{"formula": "monoclinic ordered BaMnRhAs1.5P0.5", "sg": "C2, no. 5", "case": "at p = 4.5 GPa", "xc": "r2SCAN meta-GGA", "mean atomic volume [Å³ per atom]": 19.4}
{"formula": "Nb3SbO8F4", "sg": "Pmm2", "xc": "evGW0@r2SCAN", "calculated band gap Eg [eV]": 4.11}
{"formula": "tetragonal Fe6PtPdIr2", "sg": "P4mm, no. 99", "xc": "r2SCAN meta-GGA", "remark": "not the ground state; doubtful: it relaxed to a cell whose proportions differ from the given one's by over 8%", "electronic density of states near the Fermi level (within about 0.2 eV) [states/eV per atom]": 0.543, "DOS spin polarization near EF [%]": -48.93, "largest atomic spin magnetic moment [μ_B]": 3.402}
{"formula": "triclinic FrCs3H4O4", "sg": "P1, no. 1", "case": "ordering with P1 symmetry, 50% of pairs unlike", "xc": "PBEsol0", "calculated band gap Eg [eV]": 5.53}
{"formula": "monoclinic Ag2ZnSnSe2Te2", "sg": "C2, no. 5", "xc": "PET-OMat-S (machine-learned potential)", "B0 [GPa]": 41}
{"formula": "Fe2Pd2Ni3", "sg": "C2/m", "case": "+1.6% biaxial strain in the (001) plane", "xc": "SOGGA", "electronic density of states near the Fermi level (within about 0.2 eV) [states/eV per atom]": 0.992, "DOS spin polarization near EF [%]": -70.81, "largest atomic spin magnetic moment [μ_B]": 2.868}
{"formula": "trigonal SrSbAsO6", "sg": "P312, no. 149", "case": "applied [1-100]–[0001] shear of +3%", "xc": "DD-RSH-CAM", "calculated Eg (direct) [eV]": 6.984, "median energy of optical transitions [eV]": 13.93}
{"formula": "Ga3As2Sb", "sg": "Immm", "xc": "DFT (PBEsol)", "formation energy per atom [eV/atom]": -0.02}